First-principles data

r2SCAN with HSE06 band edges gives Co on Al's site in Ga7AlAs8 (F-43m) (an ordered alloy, in the growth that favours it most, with chemical potentials relative to the elements of -0.17 eV for Co and -0.91 eV for Al) (remark: not checked against measurements) a formation energy with Fermi level at valence band top (charge 0) of 1.41 eV, a formation energy with Fermi level at valence band top (charge -1) of 1.62 eV, a formation energy with Fermi level at valence band top (charge -2) of 3.29 eV and a formation energy with Fermi level in mid gap of 0.88 eV.
r2SCAN with HSE06 band edges gives a substitutional Cr impurity at the In site in ordered In₀.₂₅Al₀.₇₅P (P4̄3m) (ordered alloy, under the most favorable growth conditions for the defect, Δμ_Cr = -0.4 eV and Δμ_In = 0 eV relative to the elemental phases) (remark: not checked against measurements) a formation energy with Fermi level at valence band top (charge +1) of 0.83 eV, a formation energy with Fermi level at valence band top (charge 0) of 1.60 eV, a formation energy with Fermi level at valence band top (charge -1) of 3.12 eV, a formation energy with Fermi level at valence band top (charge -2) of 5.37 eV and a formation energy with Fermi level in mid gap of 1.60 eV.